First-principles data

With r²SCAN+rVV10, we obtain for BaCeSe4 (barium cerium selenide) [C2/m, #12] a computed bandgap energy of 0.00 eV.
Calculations on LaRu2B6 [Immm] with r²SCAN yield a K_0 of 243 GPa.